Simulation summary

Calculations on gaseous Sn(acac)2 (name: bis(acetylacetonato)tin) with binary-encounter-Bethe (BEB) theory on G0W0 levels//ωB97X-D3(BJ) (remark: this method missed its lab check) yield a peak total electron-impact ionisation cross-section of 36.0 Å².
Calculations on gaseous Sc(NHMe)3 (name: tris(methylamido)scandium) with binary-encounter-Bethe (BEB) theory on Hartree-Fock orbitals with an ωB97M-V threshold (remark: not checked against measurements) yield a peak total electron-impact ionisation cross-section of 19.6 Å² and an E(σ$_{max}$) for electron-impact ionization of 76 eV.
Calculations on gaseous VOF3 (name: trifluorooxovanadium) with binary-encounter-Bethe (BEB) theory on G0W0 levels//ωB97X-D3(BJ) (remark: not checked against measurements) yield a peak total electron-impact ionisation cross-section of 7.94 Å² and an E(σ$_{max}$) for electron-impact ionization of 116 eV.
Calculations on gaseous Si(NHtBu)2 (name: bis(tert-butylamido)silicon) with binary-encounter-Bethe (BEB) theory on G0W0 levels//ωB97X-D3(BJ) (remark: this method missed its lab check) yield a peak total electron-impact ionisation cross-section of 32.5 Å².
Calculations on gaseous AlH(OH)2 (name: hydridodihydroxoaluminium) with binary-encounter-Bethe (BEB) theory on G0W0 levels//ωB97X-D3(BJ) (remark: this method missed its lab check) yield a peak total electron-impact ionisation cross-section of 7.04 Å².
Calculations on gaseous CCl2Br (name: bromodichloromethyl radical) with binary-encounter-Bethe (BEB) theory on Hartree-Fock orbitals with an ωB97M-V threshold (remark: this method missed its lab check) yield a peak total electron-impact ionisation cross-section of 11.5 Å².
With binary-encounter-Bethe (BEB) theory on G0W0 levels//ωB97X-D3(BJ), we obtain for gaseous Sn(dmamp) (name: (1-dimethylamino-2-methyl-2-propoxo)tin) (remark: this method missed its lab check) a peak total electron-impact ionisation cross-section of 26.4 Å².
Calculations on gaseous GaMe2(dmp) (name: (3-dimethylaminopropyl)dimethylgallium) with binary-encounter-Bethe (BEB) theory on G0W0 levels//ωB97X-D3(BJ) (remark: this method missed its lab check) yield a peak total electron-impact ionisation cross-section of 26.9 Å².
Calculations on gaseous AlCl2(AsH3) (name: (arsine)dichloroaluminium) with binary-encounter-Bethe (BEB) theory on G0W0 levels//ωB97X-D3(BJ) (remark: this method missed its lab check) yield a peak total electron-impact ionisation cross-section of 15.7 Å².
Calculations on gaseous SnCl2Br (name: bromodichlorotin) with binary-encounter-Bethe (BEB) theory on Hartree-Fock orbitals with an ωB97M-V threshold (remark: this method missed its lab check) yield a peak total electron-impact ionisation cross-section of 13.4 Å².
With binary-encounter-Bethe (BEB) theory on G0W0 levels//ωB97X-D3(BJ), we obtain for gaseous ZnPh (name: phenylzinc) (remark: this method missed its lab check) a peak total electron-impact ionisation cross-section of 17.5 Å².
With binary-encounter-Bethe (BEB) theory on G0W0 levels//ωB97X-D3(BJ), we obtain for gaseous TiCl3 (name: titanium trichloride) (remark: not checked against measurements) a peak total electron-impact ionisation cross-section of 13.5 Å² and an E(σ$_{max}$) for electron-impact ionization of 70 eV.
Calculations on gaseous ZrCpH2 (name: (cyclopentadienyl)dihydridozirconium) with binary-encounter-Bethe (BEB) theory on G0W0 levels//ωB97X-D3(BJ) (remark: not checked against measurements) yield a peak total electron-impact ionisation cross-section of 18.5 Å² and an E(σ$_{max}$) for electron-impact ionization of 66 eV.
With binary-encounter-Bethe (BEB) theory on Hartree-Fock orbitals with an ωB97M-V threshold, we obtain for gaseous PHEt (name: ethylhydridophosphorus) (remark: this method missed its lab check) a peak total electron-impact ionisation cross-section of 9.64 Å².